Simulation summary

At the a mean-field microkinetic model on RPBE//rev-vdW-DF2 (worse than guessing on published processes) level, thermal ALD of ruthenium films on the Ru(0001) substrate by sequential exposures to [Ru(acac)3] and O$_2$ (doses: 10 Pa for 2 s then 100 Pa for 10 s, with 5 s purges, acac: acetylacetonate) (remark: this model missed its lab check; the model has no sink for the precursor's carbon, so any that stays limits growth; etching; that may be false, as this functional puts deposition too far uphill; etching may be this functional's error) shows a net Ru growth per cycle (400 °C) of -1.2 atoms/nm².